Computed values

Crystal & Symmetry & System & Method & Remark & Result \\
\hline
trigonal Zn₃SSeTe & #156 & - & Stillinger-Weber (force field) & - & volume 24 Å³/atom \\
monoclinic Cu₂AgTeS₃Cl & #8 & - & AM05 & doubtful & electron effective mass 0.40 m_e \\
In6As4SbP & Cm & - & GGA-PBE & - & energy of mixing from In3As2Sb and In3As2P in the Imm2 structure 6.158 meV/atom \\
(100) orthorhombic K₂S₃ surface & #36 & 7.3 Å thick layer & GGA-PBE & - & surface energy 0.2 J/m2 \\
hexagonal Tl₂VCS & #187 & - & r2SCAN meta-GGA & - & density of states within about 0.2 eV of the Fermi level 0.167 states/eV per atom; spin polarisation near the Fermi level 43.08 %; largest spin moment on one atom 1.046 μB \\
breithauptite (NiSb) & - & (11-20) facet, 5.9 Å thick layer & CHGNet 0.3.0 (machine-learned potential) & - & surface energy 0.6 J/m2 \\
(010) monoclinic ordered AlP₀.₇₅As₀.₂₅ surface & #8 & 5.9 Å thick layer & rev-vdW-DF2 & - & ionization potential 5.7 eV \\
FeAs2 & Pnnm & neutral Fe-on-As antisite, 24-atom cell & GGA-PBE & - & mean outward shift of the defect site's first shell of neighbours 0.009 Å; largest shift of a host atom 0.098 Å \\